Calculated properties

naquite (iron monosilicide), (210) facet
functional: r2SCAN meta-GGA
work function: 4.72 eV

NiPt2Si6 (Immm), (010) surface, no spin
functional: r2SCAN meta-GGA
work function: 4.67 eV

Hf$_{10}$Ge$_7$ (P$\bar{3}$1m, no. 162), (20$\bar{2}$1) facet
functional: r2SCAN meta-GGA
work function: 3.82 eV

Ba$_3$Nb$_2$O$_7$ (I4/mmm, no. 139), (001) facet
functional: r2SCAN meta-GGA
work function: 1.96 eV

Pd$_5$Ge$_3$ (C2/c, no. 15), (33$\bar{1}$) facet
functional: r2SCAN meta-GGA
work function: 4.81 eV

Zr$_2$GaC MAX phase, (10$\bar{1}$0) facet
functional: r2SCAN meta-GGA
work function: 3.34 eV

Sm2WC2 (P42/mnm), (113) surface
functional: r2SCAN meta-GGA
work function: 3.44 eV

La$_5$NSe$_4$ (C2/m, no. 12), (10$\bar{1}$) facet
functional: r2SCAN meta-GGA
work function: 2.25 eV

VFeOsAl (F-43m), (110) surface, no spin
functional: r2SCAN meta-GGA
work function: 4.82 eV

inverse perovskite La$_3$InN, (110) facet
functional: r2SCAN meta-GGA
work function: 2.22 eV

CoGaAl (Pnma, no. 62), (101) facet, NSP calculation
functional: r2SCAN meta-GGA
work function: 4.14 eV

NaThPd$_6$ (P4/mmm, no. 123), (201) facet
functional: r2SCAN meta-GGA
work function: 3.79 eV

Fe$_3$GaB$_4$ (Pmmm, no. 47), (111) facet
functional: r2SCAN meta-GGA
work function: 4.66 eV

FeRh$_2$Zn (Fm$\bar{3}$m, no. 225), (111) facet
functional: r2SCAN meta-GGA
work function: 4.49 eV

ThHf$_2$N$_2$ (R$\bar{3}$m, no. 166), (01$\bar{1}$8) facet
functional: r2SCAN meta-GGA
work function: 2.84 eV

SrCu$_2$Al$_2$ (I4/mmm, no. 139), (110) facet
functional: r2SCAN meta-GGA
work function: 3.60 eV

Ag$_2$Ru$_2$O$_7$ (Fd$\bar{3}$m, no. 227), (211) facet
functional: r2SCAN meta-GGA
work function: 6.00 eV

Zr5CN4 (R-3m), (01-18) surface
functional: r2SCAN meta-GGA
work function: 3.49 eV

Mo$_3$Ir (Pm$\bar{3}$n, no. 223), (310) facet
functional: DFT (PBEsol)
work function: 4.51 eV

ScCo$_2$B$_2$ (I4/mmm, no. 139), (116) facet, NSP calculation
functional: r2SCAN meta-GGA
work function: 4.02 eV

Zr$_3$Ge$_2$As (I$\bar{4}$m2, no. 119), (001) facet
functional: r2SCAN meta-GGA
work function: 4.28 eV

FeB-type manganese monoboride, (102) facet
functional: r2SCAN meta-GGA
work function: 4.60 eV

LaCo2B2C (I4/mmm), (114) surface
functional: r2SCAN+rVV10
work function: 3.46 eV

Pt$_3$BiSb$_2$ (Cmcm, no. 63), (130) facet
functional: DFT (PBEsol)
work function: 4.41 eV